Computed values

## amorphous HfO2 with 6.7×10¹⁴ OH/cm², reaction [C4H7O2]* + Hf(NMe2)4 → NMe2* + [C4H7O2]Hf(NMe2)3* (Hf(NMe2)4 = tetrakis(dimethylamido)hafnium) at a full inhibitor layer of butanoic acid (bound by nPrCOOH + OH* → C4H7O2* + H2O; 5.0 per nm²), less one molecule per cell,, 1.19 nm² cell, gas at 10 Pa
transition-state theory on ωB97M-V//r2SCAN+rVV10 results
remark: not checked against measurements; a higher saddle may lie on the way; from a constrained structure, not a true saddle; one patch of a glass that a learned potential made; with estimated vibrations
log10 k_fwd (k_fwd in s⁻¹, adsorbed reactant) at 250 °C: -19.7